{"compound": "hydroxylated α-Al2O3(0001) surface with 15.3 bridging OH groups per nm²", "system": "Al atom (bonded to 3 O and Al of the surface) of the adsorbed product of the step O-H* + (O)2AlCl* → (O)3Al* + HCl (earlier: AlCl3 monomer binds at O-H and loses Cl as HCl, then the grafted group loses Cl as HCl to another O-H), adsorbed at an areal density of 0.73/nm²", "method": "PBEsol ΔSCF on r²SCAN+rVV10 geometries", "remark": "its lab check passed, but had no case like this; its calibration, in a metal, may not carry over; the product may have lower forms", "Al 2p3/2 core-level binding energy (CLBE, from the surface's pre-adsorption vacuum level, aligned to one measured peak) [eV]": 77.23}